Calculations on MgGa2Se4 [#166] with rVV10 yield a Hill shear modulus of 17.60 GPa, a modulus of elasticity (Hill average) of 45.46 GPa, an elastic constant C11 of 78.24 GPa, an elastic constant C12 of 33.10 GPa, an elastic constant C13 of 14.89 GPa and an elastic constant C33 of 55.43 GPa.